Simulation summary

Task: estimate the ωB97X-D3(BJ) result for an intermediate complex in the ligand exchange MoI4 + BCl3 → MoClI3 + BCl2I in the gas phase (triplet, both the breaking and the forming bonds present).
Answer: Mo-I bond length (bond that breaks during the reaction) 2.62 Å, Mo-I Mayer bond order (bond broken by the reaction) 0.95, B-Cl bond length (bond that breaks during the reaction) 1.88 Å, B-Cl Mayer bond order (bond broken by the reaction) 0.91, Mo–Cl distance (bond formed in the reaction) 2.58 Å and bond order (Mayer) of the Mo–Cl bond formed on going from reactants to products 0.49

Task: estimate the r2SCAN+rVV10 result for the etch step (*As)2(*AsF)InF → the surface without it + InF(g) (InF leaving; once the site has reacted with 1 F2) on bare InAs(110) (1.57 nm² cell) (remark: not checked against measurements; a higher saddle may lie on the way; a spin crossing wasn't calculated; it's only for a move to another site; its electronic state is in doubt; the saddle may be that of another motion).
Answer: energy barrier 1.43 eV and reverse activation energy from the adsorbed products 0.64 eV

Task: estimate the RPBE//r2SCAN+rVV10 result for the reaction Al* + 3 F* + 3 Hacnac(g) → Al(acnac)3(g) + 3 HF(g) (acnac = 4-iminopent-2-en-2-olate) at the added Al atom (originally bonded to 5 F) on α-AlF3(01-12) with one added AlF3 unit (1.92 nm² cell) (remark: r2SCAN+rVV10 missed its lab check on which materials etch).
Answer: ΔE_rxn per atom removed (overall reaction) 2.38 eV

Task: estimate the CCSD(T)//ωB97X-D3(BJ) result for electron-impact ion-pair formation from the gas-phase SbCl3–pyridine adduct, giving SbCl2(py)⁺ and the Cl⁻ anion with the electron scattered (py: pyridine) (remark: not checked against measurements).
Answer: minimum energy thermochemically required for the reaction at 0 K 5.86 eV